Simulation summary

AgZnPO4 [I-4], (100) surface, 10.2 Å film by SCAN+rVV10 → calculated bandgap 2.4 eV
(110)-oriented cubic KNa2Sb surface [Fm-3m], slab thickness = 5.4 Å by HISS → calculated bandgap 0.9 eV [lab value: KNa2Sb (cubic, AlCu2Mn type, Fm-3m): band gap = 1.0 eV (p-type)]
Hf2WIrO8 [Cmm2], (010) surface, 10.2 Å film by DFT (LDA) → calculated bandgap 0.0 eV
(110)-oriented cubic CaLaCuGa surface [F-43m], slab thickness = 7.7 Å by r2SCAN+SOC → calculated bandgap 0.0 eV
(110)-oriented tetragonal TiS surface [I4_1md], slab thickness = 11.3 Å by DFT (r2SCAN) → calculated bandgap 0.2 eV
monoclinic Sc2In2AlGa2N7 [Cm] by DFT (PBEsol) → calculated bandgap 1.8 eV
(100)-oriented tetragonal ordered Sr3In0.5Al0.5 surface [I4/mmm], slab thickness = 14.3 Å by rMS-RPBEl → calculated bandgap 0.0 eV
orthorhombic ZrFe2OsB2 [Cmmm] by DFT (PBEsol) → calculated bandgap 0.0 eV
Al3GaGe4Se4 [Pm] by HSE06+D3(BJ) → calculated bandgap 1.3 eV
Zr2AuC [Cmcm], (100) surface, 4.9 Å film by HISS → calculated bandgap 0.0 eV
hexagonal TiNbGe [P-62m] by WC → calculated bandgap 0.0 eV
(110)-oriented orthorhombic LaYPt2 surface [Amm2], slab thickness = 10.2 Å by DFT (PBEsol) → calculated bandgap 0.0 eV